With HSE06 on r²SCAN geometries, we obtain for an O atom (bonded to 2 Ga and 1 Zn; 3.30 Å from the defect) at interstitial H (charge -1; as H on metal; nearest metals Zn at 1.6 Å, In at 2.0 Å, Ga at 2.9 Å, Ga at 3.1 Å and In at 3.3 Å) in low-density a-InGaZnO<sub>4</sub> model with ρ = 5.24 g·cm⁻³ (remark: such values missed their lab check; a learned potential made the glass; usually not the lowest form at this charge) a nuclear quadrupole coupling constant C_Q of ¹⁷O of 5.92 MHz.